Task: estimate the rev-vdW-DF2 result for atomic N adsorbed on stepped Rh(211) (the most weakly bound atom of an adsorbed layer of 5.6 N atoms/nm² (4 per cell), with the others left on the surface, most stable site) (remark: metastable, as a structure with two adatoms bonded lies lower).
Answer: maximum displacement of a substrate atom due to all N atoms in the supercell 0.13 Å and lattice distortion energy of the host per cell, induced by all N atoms together 0.46 eV

Q: What does rev-vdW-DF2 give for atomic O on the Si-terminated C49-TiSi2(021) surface (axes a < c < b, the most weakly bound atom of an adsorbed layer of 4.9 O atoms/nm² (4 per cell), with the others left on the surface, most stable site) (remark: the real surface would probably be partly covered by its own adatoms)?
A: The maximum displacement of a substrate atom due to all O atoms in the supercell is 0.51 Å and the lattice distortion energy of the host per cell, induced by all O atoms together is 1.72 eV.

Q: What does rev-vdW-DF2 give for the transition state for diffusion of S into the Sc-terminated ScSi(010) surface (axes c < a < b, 1.7 S atoms/nm², between its most stable site on the surface and that up to 2.15 Å deep) (remark: run without spin, though it may be magnetic; a whole plane shifted sideways, so it may depend on the slab's size; the saddle leads to a state with a displaced host atom)?
A: The max. host atom displacement is 1.12 Å and the host-lattice strain energy is 3.26 eV.